Crystal	Symmetry	System	Theory	Remark	Result	measured
Sr2Ca2PBiO	I4mm	-	hybrid DFT (HSE06)	-	computed Eg 1.53 eV	-
CoPtPd2Si5	P3m1	-	DFT (LDA)	-	near-Fermi-level density of states (DOS, window half-width ≈ 0.2 eV) 0.379 states/eV per atom	-
Sc4ZrAg5	P4/mmm	-	hybrid DFT (HSE06)	-	near-Fermi-level density of states (DOS, window half-width ≈ 0.2 eV) 0.686 states/eV per atom	-
ordered Sc0.25In0.5Al0.25N	I4/mmm	-	DFT (r2SCAN)	-	electron band mass 0.17 m_0	-
CsRbCdFeH6	P3m1	-	PET-OMat-S (machine-learned potential)	-	formation enthalpy -0.15 eV/atom	-
ordered Hg0.5Zn0.5O	R-3m	(10-10) plane strained biaxially by -2.4%, remaining dimensions unchanged	optB88-vdW	doubtful	directional harmonic mean hole mass ⟨1/mh*⟩⁻¹ 1.212 m_0	-
VCo3Se6	R-3	-	hybrid DFT (HSE06)	-	maximum atom-resolved spin moment 1.927 Bohr magnetons	-
SnSi7C3Ge5	R3m	shear strain of +1.5% between the [1-100] and [11-20] directions	DFT (r2SCAN)	-	mean nearest-neighbour distance 2.132 Å; smallest first-neighbour distance of silicon 1.889 Å; d_max from Si to its first coordination shell 2.376 Å	-
Mn3Co3Al5Ge	Cmm2	-	DFT (PBEsol)	-	average volume per atom 11.9 Å^3/atom	-
Ag2YGaGeO6	C2	-	DFT (LDA)	doubtful: it includes the strain energy of another functional's geometry	formation enthalpy -1.89 eV/atom	-
ordered LaTa0.5Nb0.5O4	C2	biaxial ε∥ = -0.8%, (100) plane	hybrid DFT (HSE06)	doubtful	electron band mass 1.15 m_0	-
ordered PbS0.25Se0.5Te0.25	P2/m	-	WC	-	computed Eg 0.19 eV	-
TlAg2AuS2	C2/c	-	DFT (r2SCAN)	-	computed smallest direct gap 1.423 eV	-
C2H8ClN5O	P-1	-	B3PW91	-	computed Eg 6.18 eV	-
SrTeSe2	P4mm	-	PET-OMat-S (machine-learned potential)	-	Hill shear modulus 10.26 GPa; E_Hill 28.24 GPa; second-order elastic constant C11 74.82 GPa; second-order elastic constant C12 61.60 GPa; second-order elastic constant C13 9.35 GPa; second-order elastic constant C33 55.94 GPa	-
NpCl3	P63/m	+1% uniaxial strain along [0001]	DFT (PBEsol)	-	absorption edge at α = 10 μm⁻¹ 3.199 eV; reflectivity at 589 nm 16.26 %; 589 nm refractive index 2.351; extinction coefficient k at 589 nm 0.022; 193 nm refractive index 2.706; extinction coefficient k at 193 nm 0.699	-
Zn3SeTe2	C222	biaxial ε∥ = +0.75%, (001) plane	DFT (PBEsol)	-	energy relative to the unstrained structure 0.545 meV per atom; average in-plane stress (tensile positive) 0.687 GPa	-
MgNi6As4	P-6m2	-	PET-OMat-S (machine-learned potential)	-	incompressibility 136 GPa	-
HfZrSnO6	I4mm	-	MACE-MPA-0 (machine-learned potential)	-	average volume per atom 11.2 Å^3/atom	-
beta-brass (CuZn)	-	-	PET-OMat-S (machine-learned potential)	-	incompressibility 115 GPa	bulk modulus 116.1 GPa (298 K, adiabatic, from single-crystal elastic constants, ultrasonic)
CuCrTe2	R-3m	pressure: 8 GPa	SevenNet-0 (machine-learned potential)	doubtful: it relaxed to a cell whose proportions differ from the given one's by over 8%	average volume per atom 19.6 Å^3/atom	-
Na6H4ClF	C2/m	-	PET-MAD-S 1.6 (machine-learned potential)	-	incompressibility 23 GPa	-
SrTaO3	I4/mcm	uniaxial strain ∥ [110]: +1.5%	SevenNet-l3i5 (machine-learned potential)	-	energy relative to the unstrained structure 2.464 meV per atom; uniaxial stress (+ tensile, − compressive) 3.907 GPa	-
Na2CdGeO4	I-4	-	DFT (PBEsol)	-	crystallographic density Dx 4.191 g/cc; mean nearest-neighbour distance 1.961 Å; lattice parameter a 5.141 Å; c 8.845 Å; average distance from the Na site to its 4 nearest neighbors 2.316 Å	-